Computed values

- I4/mmm NbPd3(101) on R-3c GaF3(01-12): r²SCAN+rVV10 with HSE06 band edges (remark: this method failed a lab check: a barrier's change between two metals on one substrate) n-type SBH 1.59 eV, p-type SBH 6.18 eV
- P21/m Nb2Se3(10-1) on P63mc CdS(10-10): r²SCAN+rVV10 with HSE06 band edges (remark: this method failed a lab check: a barrier's change between two metals on one substrate) n-type SBH 0.76 eV, p-type SBH 1.43 eV
- interface between RuAl(110) and ZrO₂(210) (polar orthorhombic hafnia type): r²SCAN+rVV10 with HSE06 band edges n-type SBH 2.06 eV
- Ag(001) on PbWO4(101) (scheelite structure): r²SCAN+rVV10 with HSE06 band edges n-type SBH 1.70 eV
- interface between Pd(001) and orthorhombic perovskite-type CaZrO₃(001): r²SCAN+rVV10 with HSE06 band edges n-type SBH 2.54 eV
- ZrSiO₄(110) (I4₁/amd) with a ScPt(110) (Pm3̄m) overlayer: r²SCAN+rVV10 with HSE06 band edges (remark: this method failed a lab check: a barrier's change between two metals on one substrate) n-type SBH 1.60 eV, p-type SBH 4.89 eV
- interface between Cr(110) and Al₂O₃(011̄2) (corundum type): r²SCAN+rVV10 with HSE06 band edges n-type SBH 3.76 eV
- CdTe(111)B (F4̄3m) with a FeSn(0001) (P6/mmm) overlayer: r²SCAN+rVV10 with HSE06 band edges (remark: this method failed a lab check: a barrier's change between two metals on one substrate) n-type SBH 0.46 eV, p-type SBH 0.83 eV
- Ta₂C in contact with AlGaAs₂(001): r²SCAN with HSE06 band edges (remark: this method failed its lab check) n-type SBH 0.75 eV, p-type SBH 0.99 eV
- 1L-MoTe₂ channel with an a-Si₀.₈Al₀.₂O₁.₉ dielectric: r²SCAN with hybrid band edges (remark: a learned potential made the glass; this method failed its lab check) CBO (Si₀.₈Al₀.₂O₁.₉ − MoTe₂) 2.164 eV, VBO (MoTe₂ − Si₀.₈Al₀.₂O₁.₉) 5.44 eV
- Al(100)/1L-PdSe₂ junction: r²SCAN+rVV10 with HSE06 band edges (remark: the sheet didn't stay whole; this method failed a lab check: a barrier's change between two contacts, against spectra) n-type SBH 1.175 eV, p-type SBH 1.07 eV
- Fm-3m VH2(110) on Fdd2 Ag2O3(010): r²SCAN+rVV10 with HSE06 band edges (remark: this method failed a lab check: a barrier's change between two metals on one substrate) n-type SBH 0.36 eV, p-type SBH 1.34 eV